Calculated properties

PBE+D3(BJ) run on antifluorite Li2Se, (110) facet, 17.0 Å thin film finished: CBM depth below vacuum = 2.16 eV
r2SCAN+rVV10 run on NbWS2Te2 (space group P-6m2), P substituting for S, 25% P finished: a-axis length = 3.363 angstrom, lattice constant c = 13.40 angstrom, average distance from the dopant site to its 3 nearest neighbors = 2.437 angstrom, volume change per atom = -0.601 %
rev-vdW-DF2 run on tetragonal MnFeTe2 (space group No. 115), freestanding sheet, 2L finished: average nearest-neighbor distance = 2.572 angstrom, thickness d from the bottommost to the topmost atom = 10.10 angstrom, average interlayer spacing = 6.460 angstrom
r2SCAN meta-GGA run on monoclinic B6P5As (space group No. 8), Si substitutional on P (site 5 of 5), x_Si = 6.67% finished: a-axis length = 10.74 angstrom, lattice parameter b = 3.239 angstrom, lattice constant c = 9.162 angstrom, average distance from the dopant site to its 4 nearest neighbors = 2.014 angstrom, volume change per atom = 0.400 %